Compound  Symmetry  System  Method  Remark  Result
Cu4Hg2Ge2Te3S5  Pm  -  WC  doubtful: it includes the strain energy of another functional's geometry  formation energy -0.21 eV per atom
Mn2Fe  C2/c  (001) surface, 5.9 Å film  vdW-DF-cx  doubtful  density of states within about 0.2 eV of the Fermi level 1.796 states/eV per atom
Mg5Sc3  I4/mmm  -  LDA  doubtful: it includes the strain energy of another functional's geometry  formation energy -0.01 eV per atom
Na2Li2PbSb2  -  thin film exposing the (10-11) face, ca. 8 Å thick, in the ordered crystal's own setting, outermost Li sites occupied by Cu  WC  -  electron affinity 3.32 eV
Y2RuF2  I4/mmm  (100) surface, 3.5 Å film  BEEF-vdW  doubtful  work function 3.01 eV
V3S2  I4/mmm  sheet, 2 layers  PBEsol+DMFT  -  largest lasting moment of a d shell in the paramagnet 0.184 μB; largest instantaneous moment of a d shell 1.852 μB; mass enhancement of the quasiparticles 1.264
Pt2Pd  I4/mmm  neutral V_Pd center, palladium-rich, 27 atoms/cell  HSE06  doubtful: it includes the strain energy of another functional's geometry  formation energy 1.14 eV
lead zirconate titanate 50/50 (Pb2ZrTiO6)  R3m  Au_Pb center (site 2 of 2), 1 of 8 replaced  r2SCAN  -  lattice constant a 5.741 Å; lattice constant c 14.11 Å; mean distance from the doped site to its 3 nearest neighbours 2.148 Å; change in volume per atom -1.162 %
Sr2Pt4Ga3As  C222  Ni_Pt center (site 1 of 3), 1 of 12 replaced  r2SCAN  -  lattice constant c 9.910 Å; mean distance from the doped site to its 4 nearest neighbours 2.449 Å; change in volume per atom -0.709 %
Zr3C2(11-20) slab  R-3m  6.6 Å thick  r2SCAN+SOC  -  work function 3.02 eV
Cu2InAlTe4  I-42m  -  r2SCAN+SOC  -  volume 28.8 Å³ per atom
Sc2Au2Zn3  -  (100) film, about 9 Å thick (on the ordered crystal's own axes)  HSE06  -  calculated band gap 0.00 eV
Zr3Ir  I-42m  -  r2SCAN  -  density of states within about 0.4 eV of the Fermi level 1.090 states/eV per atom
Ca2Zn7Ga  P-4m2  -  HSE06  -  bulk modulus 51 GPa
Cd3ZnS3Te  P3m1  Mn_Zn center, 1 of 4 replaced  r2SCAN  -  net spin moment of the cell 5 μB; largest spin moment on one atom 4.428 μB
Ba2Sr2Cu  P4/mmm  neutral Sr_Ba center (14-fold site), 30-site supercell  vdW-DF2  -  density of states within about 0.4 eV of the Fermi level 1.101 states/eV per atom
stannite Cu2HgGeS4(100) slab  -  8.2 Å thick  r2SCAN  -  surface energy 0.71 J/m²
Hf2NbTe6  C2/m  -  OFR2  doubtful: it includes the strain energy of another functional's geometry  formation energy -0.74 eV per atom
MnPt2Cu6  C2/m  -  PBEsol  not the ground state  magnetic moment 0.42 μB per atom
HgZn5S6  P3m1  neutral S_i center, 48-atom simulation cell, with respect to the elemental phases  HSE06  doubtful: it includes the strain energy of another functional's geometry  formation energy 2.29 eV
LuAlTa2O8  P2  -  PBEsol  -  static dielectric constant 21.2
Ti12AgZn3  P4/mmm  neutral Ti vacancy (site 4 of 5), 32-atom cell, from the pure elements  r2SCAN  -  formation energy 2.10 eV
Ba2Ag3GaSn4  P-4m2  In_Ag center (4-fold site), 1 of 12 replaced  r2SCAN  -  lattice constant a 4.781 Å; lattice constant c 11.81 Å; mean distance from the doped site to its 4 nearest neighbours 2.909 Å; change in volume per atom 0.858 %
Hg3Zn4S7  I-4m2  neutral V_S center (site 3 of 4), 28-site supercell  r2SCAN  -  mean outward shift of the defect site's first shell of neighbours -0.176 Å; largest shift of a host atom 1.486 Å
InGaAl2N4  C2/m  neutral Ga_In center, 32-atom simulation cell, with respect to the elemental phases  SCAN+rVV10  doubtful: it includes the strain energy of another functional's geometry  formation energy -0.93 eV
Y2Ni2O5  P42/m  -  HSE06  -  calculated band gap 3.41 eV
KIBr2  R-3m  neutral V_K center, 28-atom simulation cell, with respect to the elemental phases  PBEsol  -  formation energy 4.06 eV
Rb5AgO2S  P4/mmm  -  r2SCAN  -  volume 31.8 Å³ per atom
ZrTi5Fe4Cu2  I4/mmm  -  PET-OMat-S (machine-learned potential)  -  bulk modulus 143 GPa
Mg2CuAl  -  thin film exposing the (0001) face, with a thickness of about 13 Å, orientation given in the ordered crystal's own axes  PBEsol  -  density of states within about 0.2 eV of the Fermi level 0.341 states/eV per atom
ordered Sc0.5Al0.5N  Cm  neutral V_N center (site 1 of 6), 36-atom simulation cell, with respect to the elemental phases  PET-MAD-S 1.6 (machine-learned potential)  -  formation energy 4.43 eV
MgAg3Zn3  -  thin film exposing the (0001) face, with a thickness of about 9 Å, orientation given in the ordered crystal's own axes  PBEsol  -  density of states within about 0.2 eV of the Fermi level 0.403 states/eV per atom